First-principles data

Task: estimate the PET-OMat-S (machine-learned potential) result for MnAlSn in Pnma (+0.8% biaxial strain in the (001) plane).
Answer: ΔE vs. the undeformed cell 0.568 meV per atom and direction-averaged in-plane stress σip (positive for tension) 0.756 GPa

Q: What does PBEsol give for AgCuS6Sc2Sn2 in Cm ([100] axis strained uniaxially by +2%)?
A: The ΔE vs. the undeformed cell is 0.973 meV per atom and the uniaxial stress σ (positive in tension) is 0.746 GPa.

Q: What does r²SCAN give for ceria (CeO2) in Fm-3m (+1.5% biaxial strain in the (111) plane)?
A: The ΔE vs. the undeformed cell is 3.808 meV per atom and the direction-averaged in-plane stress σip (positive for tension) is 3.309 GPa.

Q: What does PBEsol give for O3TiZn in P-1 ((001) biaxial strain, ε = +1%)?
A: The ΔE vs. the undeformed cell is 1.053 meV per atom and the direction-averaged in-plane stress σip (positive for tension) is 1.195 GPa.

Q: What does optPBE-vdW give for Hf2IrMn3 in R-3m ((11-20) biaxial strain, ε = -3%) (remark: not the ground state; doubtful)?
A: The ΔE vs. the undeformed cell is 30.78 meV per atom and the direction-averaged in-plane stress σip (positive for tension) is -11.26 GPa.

Q: What does SevenNet-l3i5 (machine-learned potential) give for Mg2O4Si in Fd-3m (+3% biaxial (110) strain at constant perpendicular cell length)?
A: The ΔE vs. the undeformed cell is 20.97 meV per atom and the direction-averaged in-plane stress σip (positive for tension) is 10.99 GPa.

Task: estimate the PBEsol result for Y2SSe2 in Immm (+3% biaxial strain in the (100) plane, other dimensions held).
Answer: ΔE vs. the undeformed cell 17.41 meV per atom and direction-averaged in-plane stress σip (positive for tension) 3.296 GPa

Q: What does LDA give for MgO2Zn in R-3m ([0001] axis strained uniaxially by +1.6%)?
A: The ΔE vs. the undeformed cell is 2.214 meV per atom and the uniaxial stress σ (positive in tension) is 4.840 GPa.

Task: estimate the OFR2 result for Cu2HgSe4Si in I-42m ((001) biaxial strain, ε = -3%).
Answer: ΔE vs. the undeformed cell 9.151 meV per atom and direction-averaged in-plane stress σip (positive for tension) -2.298 GPa

Q: What does PBEsol give for c-Zr3N4 in I-43d (+2% biaxial strain in the (001) plane)?
A: The ΔE vs. the undeformed cell is 11.67 meV per atom and the direction-averaged in-plane stress σip (positive for tension) is 8.174 GPa.

Task: estimate the PBEsol result for Al2AsP in P-4m2 ([001] axis strained uniaxially by +1.2%).
Answer: ΔE vs. the undeformed cell 0.758 meV per atom and uniaxial stress σ (positive in tension) 0.954 GPa

Q: What does PET-OMat-S (machine-learned potential) give for HfIrCu in Cmcm (+0.8% biaxial strain in the (010) plane)?
A: The ΔE vs. the undeformed cell is 1.649 meV per atom and the direction-averaged in-plane stress σip (positive for tension) is 1.950 GPa.

Task: estimate the SevenNet-0 (machine-learned potential) result for CdF6Si in R-3 ((10-10) biaxial strain, ε = -1%).
Answer: ΔE vs. the undeformed cell 0.570 meV per atom and direction-averaged in-plane stress σip (positive for tension) -0.667 GPa

Q: What does PBEsol give for AlSb in F-43m ((111) biaxial strain, ε = -2%)?
A: The ΔE vs. the undeformed cell is 9.017 meV per atom and the direction-averaged in-plane stress σip (positive for tension) is -2.461 GPa.

Q: What does r2SCAN+D4 give for AsN6Sb in R3 ([11-20] axis strained uniaxially by +1.5%)?
A: The ΔE vs. the undeformed cell is 0.722 meV per atom and the uniaxial stress σ (positive in tension) is 1.327 GPa.

Task: estimate the r²SCAN result for Al2NP in Cm (under uniaxial strain of -3% in the [100] direction, other dimensions fixed).
Answer: ΔE vs. the undeformed cell 11.64 meV per atom and uniaxial stress σ (positive in tension) -8.485 GPa

Q: What does PET-OMat-S (machine-learned potential) give for AlInP2 in I-42d ((001) biaxial strain, ε = +1.5%)?
A: The ΔE vs. the undeformed cell is 3.362 meV per atom and the direction-averaged in-plane stress σip (positive for tension) is 1.518 GPa.

Task: estimate the PBEsol result for CaCs2I4 in I4/mmm ((001) biaxial strain, ε = +0.8%).
Answer: ΔE vs. the undeformed cell 0.554 meV per atom and direction-averaged in-plane stress σip (positive for tension) 0.220 GPa

Task: estimate the PBEsol result for AlGa2P3 in I-4m2 (+1.5% biaxial (001) strain at constant perpendicular cell length).
Answer: ΔE vs. the undeformed cell 5.071 meV per atom and direction-averaged in-plane stress σip (positive for tension) 2.739 GPa

Task: estimate the r²SCAN result for Cs2PtF4Cl2 in I4/mmm (+2% uniaxial strain along [001]).
Answer: ΔE vs. the undeformed cell 0.473 meV per atom and uniaxial stress σ (positive in tension) 0.318 GPa

Q: What does PET-OMat-S+D3(BJ) (machine-learned potential) give for MoS2Se6W3 in P3m1 ((0001) biaxial strain, ε = +1.5%)?
A: The ΔE vs. the undeformed cell is 6.129 meV per atom and the direction-averaged in-plane stress σip (positive for tension) is 3.328 GPa.

Q: What does PET-OMAD-S (machine-learned potential) give for GaSe2Y3 in Immm ((001) biaxial strain, ε = -2%)?
A: The ΔE vs. the undeformed cell is 7.634 meV per atom and the direction-averaged in-plane stress σip (positive for tension) is -2.702 GPa.

Q: What does MACE-MPA-0 (machine-learned potential) give for Ca5B3O9F in Cm (+1.5% uniaxial strain along [010])?
A: The ΔE vs. the undeformed cell is 1.027 meV per atom and the uniaxial stress σ (positive in tension) is 1.689 GPa.

Q: What does PET-OMAD-S (machine-learned potential) give for Al2Ga3P2Sb3 in R3m (+1% biaxial (0001) strain at constant perpendicular cell length)?
A: The ΔE vs. the undeformed cell is 2.232 meV per atom and the direction-averaged in-plane stress σip (positive for tension) is 1.399 GPa.